Computed values

1. orthorhombic PtCo4Fe4 (Imm2): DFT (PBEsol) mean Fe–neighbor distance (12 nearest neighbors) 2.530 Å
2. monoclinic Ni2Pd2Pt4Fe2CoMn (Pm): DFT (PBEsol) mean Fe–neighbor distance (12 nearest neighbors) 2.625 Å, mean Pt–neighbor distance (12 nearest neighbors) 2.671 Å
3. monoclinic Ni3Pt4CoFe (Cm): DFT (PBEsol) mean Fe–neighbor distance (12 nearest neighbors) 2.625 Å, mean Co–neighbor distance (12 nearest neighbors) 2.617 Å
4. orthorhombic Ni12Co3Fe (Amm2): DFT (r2SCAN) mean Fe–neighbor distance (12 nearest neighbors) 2.475 Å
5. orthorhombic Zn6RuFe (Cmcm): DFT (PBEsol) (remark: not the ground state) mean Fe–neighbor distance (12 nearest neighbors) 2.642 Å
6. monoclinic Ni6Co2FeMn (P2_1/m): DFT (r2SCAN) mean Fe–neighbor distance (12 nearest neighbors) 2.495 Å, mean Co–neighbor distance (12 nearest neighbors) 2.485 Å
7. monoclinic Ni2Co5Ru2Fe (Cm): DFT (PBEsol) mean Fe–neighbor distance (12 nearest neighbors) 2.496 Å, mean Ru–neighbor distance (12 nearest neighbors) 2.508 Å